{"compound": "gas-phase dissociative ionization e⁻ + SiF4(py) → SiF3(py)⁺ + F + 2 e⁻", "system": "py: pyridine", "method": "PBE0-D3(BJ)//ωB97X-D3(BJ)", "remark": "not checked against measurements", "thermochemical threshold energy at 0 K [eV]": 11.31}